First-principles data

1. ZnTe [No. 216], (111) surface, Zn atom 0.89 Å below the topmost atom on the Te-terminated side of a relaxed 21.2 Å thick (1×1) slab, other side Zn-terminated, cleaved between planes 2.65 Å apart: DFT-r2SCAN (remark: may depend on the slab's thickness) outward displacement from the bulk site 0.11 Å, lateral displacement from the bulk site 0.02 Å, Bader charge 0.56 e, shortest Zn-Te distance 2.65 Å
2. a-InGaZnO₄ (cooling rate 3 K/ps), Zn atom (bonded to 4 O; to 5 O without the defect; 3.30 Å from the defect) at interstitial H (charge +1; as a hydroxyl; nearest metals Ga at 2.3 Å, Ga at 2.6 Å, In at 2.8 Å, Zn at 2.9 Å and In at 3.0 Å): LAK on r2SCAN geometries (remark: such values missed their lab check; a learned potential made the glass; includes a lasting rearrangement of the glass) quadrupole coupling C_Q of ⁶⁷Zn 24.6 MHz
3. shorted MFM stack of RuAl(110)/o-Hf₀.₅Zr₀.₅O₂(001) (Pca21)/RuAl(110), 8 cation planes thick, ordered alloy, CsCl-type RuAl strained to fit the film, abrupt single-domain model, polarization counted from cubic fluorite, with 1/2 O removed for each outermost cation at its top interface, polarized toward the top interface: PBEsol on r2SCAN+rVV10 geometries (remark: the same calculation in HSE06 missed its lab check) electron barrier (interface that the polarization points away from) 1.43 eV, electron barrier (interface that the polarization points toward) 1.40 eV, hole barrier (interface that the polarization points away from) 2.63 eV, hole barrier (interface that the polarization points toward) 2.66 eV
4. V_C near the polar-face nitrided SiO₂–4H-SiC interface, 1.3 Å into the 4H-SiC from interface 1, the Si face, (0001), of 4H-SiC against nitrided SiO2, at a site bonded to 4 Si: HISS (remark: one site in one model; the same calculation in HSE06 missed its lab check) transition level above valence band of 4H-SiC (0/-1) 3.21 eV, transition level above valence band of 4H-SiC (-1/-2) 3.63 eV
5. reaction Rh(C2H4)2(acac)* → Rh(C2H4)2* + acac* on Rh(111) precovered with 10.2 H per nm², 1.57 nm² cell, acac: acetylacetonate: harmonic transition-state theory on rev-vdW-DF2 (remark: this method missed its lab check on clean surfaces' barriers; any barrier to entering the layer is left out; may be too fast, as any rise to the separated fragments isn't counted) log10 of the reaction probability per collision from the gas (300 °C, if the layer doesn't block it) 0.0
6. amorphous Ga-Zn-O with Ga:Zn = 1:2, Ga atom (bonded to 4 O; 3.92 Å from the defect) at an O vacancy holding one H (charge +1; as H on metal; the missing O was bonded to 1 Ga and 3 Zn; nearest metals Ga at 1.8 Å, Zn at 2.3 Å, Zn at 2.4 Å, Zn at 2.5 Å and Zn at 3.6 Å): DFT-r2SCAN (remark: such values missed their lab check; a learned potential made the glass) quadrupole coupling C_Q of ⁷¹Ga -9.7 MHz, field-gradient asymmetry η 0.13
7. La₂Hf₂O₇ in the amorphous state, reaction La-O + NH3 → La-NH2 + H-O of one molecule with one La-O bond, at one representative 2.57 Å La–O bond, attacked La coordinated by 6 O, leaving O by 4 La at 97°, 98° and 146° to that bond: r2SCAN on r2SCAN+rVV10 geometries (remark: the same calculation in r2SCAN+rVV10 missed its lab check on reaction energies; a learned potential made the glass; other bonds change too; the search is unsure in glasses with a metal; the attacked bond doesn't fully break) reaction energy (from the free gas and the empty glass, negative if favourable) 1.13 eV
8. corundum-type Ga₂O₃, interstitial silver atom: DFT-r2SCAN (remark: the guest may have taken a host atom's site) Bader charge of the Ag atom (defect charge +5) 1.50 e
9. NbB₂ [No. 191], lithium diffusion via vacancies, on the Nb sublattice, in a pair with one Nb vacancy: DFT-r2SCAN (remark: not checked against measurements; the ideal crystal is unstable in this method; activation energies built on it missed their lab check) migration barrier (within the (001) plane) 5.89 eV, upper bound on the migration barrier (in all three dimensions) 8.58 eV, top of the highest hop in which the guest moves (above the lowest guest-vacancy pair) 1.99 eV
10. the gas-phase abstraction Ru(cymene)(chd) + CH3 → Ru(cyclo[CH2CHCHCHCHCH])(cymene) + CH4, chd: 1,3-cyclohexadiene, cymene: p-cymene: r2SCAN-D4//ωB97X-D3(BJ) (remark: the same calculation in ωB97M-V missed its lab check on activation energies) activation enthalpy at 298 K (from separated reactants, doublet path) 16.3 kJ/mol
11. Ga at the Cu(111)/TaN(0001) coincidence interface with Ta-terminated WC-type TaN, solute coverage 1 atom per 0.66 nm², 4:3 coincidence cell, 30° rotation, TaN strained -0.6% and -0.6%: DFT-r2SCAN (remark: not checked against measurements; an idealized interface, with no sites tried inside the TaN; the host has moments that may be an artifact; the conductor would break within itself first) free-surface segregation energy from a substitutional site in bulk Cu (negative if bound) (solute on the Cu fracture surface) -0.48 eV
12. gas-phase dissociation NbCl5(PMe3)⁻ → NbCl4(PMe3) + Cl⁻: ωB97M-V//ωB97X-D3(BJ) (remark: not checked against measurements) dissociation energy at 0 K 2.27 eV
13. WC [No. 187], freestanding 1.49-nm-diameter nanowire oriented along the [101̄0] direction, 84 atoms/cell, cell formula W₄₂C₄₂, 300 K, I ∥ wire axis: DFT-r2SCAN (remark: not checked against measurements; magnetic here, unlike the bulk, perhaps spuriously; functionals differ widely on its moments; the k-mesh may miscount a channel) ballistic conductance 3.25 G₀, ballistic conductance per cross-sectional area 0.145 ×10¹⁵ S/m², ratio to the bulk's ballistic conductance per area 0.548, ratio to the bulk's conductivity (at the same constant relaxation time) 0.131, share of the ballistic conductance in the majority spin channel 44 %
14. gaseous InH2I, name: dihydridoiodoindium: binary-encounter-Bethe (BEB) theory on G0W0 levels//ωB97X-D3(BJ) (remark: not checked against measurements) total electron-impact ionization cross section at 10 eV 0.134 Å², total electron-impact ionization cross section at 12 eV 1.28 Å², total electron-impact ionization cross section at 15 eV 3.26 Å², total electron-impact ionization cross section at 20 eV 5.90 Å², total electron-impact ionization cross section at 30 eV 8.89 Å², total electron-impact ionization cross section at 50 eV 10.8 Å²
15. second transition state in the aqueous cleavage of the Si-C bond of Si(OH)3-CH2F (a cluster model of a low-k film, as made or after a plasma) by F⁻, 3 further explicit waters, etchant at 1 mol/L, associative path; at this point: Si-C breaks and H transfer: B3LYP-D4/C-PCM Si-C distance (bond to the leaving group) 2.772 Å, magnitude of the imaginary frequency 395 cm-1
16. transition state of the gas-phase silylation Co(EtCp)2 + SiH4 → Co(EtCp)(SiH3) + EtCpH, doublet path; EtCpH: 1-ethylcyclopentadiene: ωB97X-D3(BJ) Co-C distance (breaking bond) 2.00 Å, Co-C Mayer bond order (breaking bond) 1.22, H-Si distance (breaking bond) 2.04 Å, H-Si Mayer bond order (breaking bond) 0.25, Co-Si distance (forming bond) 2.28 Å, Co-Si Mayer bond order (forming bond) 0.69
17. β-Si₃N₄, hafnium replacing silicon paired with the nitrogen vacancy, charge 0, spin 1/2, on the N site with 3 Si at a mean 1.73 Å, about Cs symmetry, nucleus: N with 3 Si at 1.72 to 1.75 Å, 3.52 Å from the atom with the most spin, mean of 2 alike: DFT-HSE06 principal ¹⁴N hyperfine value (smallest in size) 9.63 MHz, principal ¹⁴N hyperfine value (middle in size) 9.77 MHz, principal ¹⁴N hyperfine value (largest in size) 16.2 MHz, core-polarization part of the isotropic ¹⁴N hyperfine coupling -1.85 MHz
18. amorphous Ga-Zn oxide (Ga:Zn = 2:1), O atom (bonded to 3 Ga; to 2 Ga without the defect; 2.96 Å from the defect) at an O vacancy holding two H (charge +2; as one H on metal and a hydroxyl; the missing O was bonded to 2 Ga and 1 Zn; nearest metals Zn at 1.7 Å, Ga at 1.8 Å, Ga at 3.1 Å, Ga at 3.3 Å and Ga at 3.3 Å): DFT-r2SCAN (remark: not checked against measurements; a learned potential made the glass; includes a lasting rearrangement of the glass; without the cell's charged background, about 0.2 eV higher per unit of positive charge; with the core hole its sign may differ) initial-state O 1s binding-energy shift (relative to its element's mean in the defect-free film) 0.14 eV, initial-state O 1s binding-energy shift (relative to the same atom without the defect) 0.61 eV
19. Ru(CH2CHCHCH2)(PhEt) adsorbed on Ru(0001) precovered with 7.5 CO per nm², 1.59 nm² cell, PhEt: ethylbenzene: optB88-vdW//rev-vdW-DF2 (remark: the same calculation in rev-vdW-DF2 missed its lab check on clean surfaces; an adsorbate's ring lies on the surface, and has nearly left its metal; an adsorbed state may be short-lived) adsorption energy (negative if bound) -1.91 eV
20. V₂AlC [No. 194], niobium diffusion via vacancies, on the Al sublattice, in a pair with one Al vacancy: optB86b-vdW on r2SCAN geometries (remark: not checked against measurements; activation energies built on it missed their lab check) migration barrier (within the (001) plane) 1.05 eV, top of the highest hop in which the guest moves (above the lowest guest-vacancy pair) 1.05 eV
21. Ge, substitutional carbon dopant paired with a substitutional nitrogen dopant, minimum-energy configuration at every charge state: DD-r2SCAN relaxation volume (charge -2, Fermi level at the valence band top) -12.8 Å³, relaxation volume (charge -2, Fermi level at the conduction band bottom) -28.4 Å³, slope of the formation energy with tensile biaxial strain in the (001) plane (charge -2, Fermi level at the valence band top, minimum over orientations) 4 meV/%, slope of the formation energy with tensile biaxial strain in the (001) plane (charge -2, Fermi level at the valence band top, maximum over orientations) 191 meV/%, slope of the formation energy with tensile strain under uniaxial stress along [110] (charge -2, Fermi level at the valence band top, minimum over orientations) -47 meV/%, slope of the formation energy with tensile strain under uniaxial stress along [110] (charge -2, Fermi level at the valence band top, maximum over orientations) 170 meV/%
22. alpha-Al₂O₃, platinum replacing aluminum, net magnetization 1 μB (q = -2), 0 μB (q = -3): HISS (remark: one charge is never the lowest (negative U)) mass-weighted displacement ΔQ between the charge states (-2/-3) 5.22 amu^½ Å, largest displacement of an atom between the charge states (-2/-3) 0.34 Å
23. conversion of surface-bound Al(CH₃)₂ and MoO₂I₂ into surface-bound Al(CH₃)₂I and MoO₂I on Mo(111): RPBE//rev-vdW-DF2 (remark: a bond is so stretched that an adsorbate may be little more than its pieces; the barrier may be far too high, as the path may not begin at the reactant's lowest pose; the path's real top is probably higher; only an estimate, as no saddle converged) activation barrier from the separately adsorbed reactants 1.69 eV
24. monoclinic HfO2(010) between Pt(111) electrodes, Pt atom (bonded to 1 O at 2.00 Å and 9 Pt at 2.70 to 2.96 Å; bonded to the added O; in the electrode's outer plane) at interstitial O (1.9 Å into the monoclinic HfO2(010) from the electrode's outer plane) in a stack: DFT-r2SCAN (remark: one small model of the interface) Bader charge of Pt (ground state) 0.23 e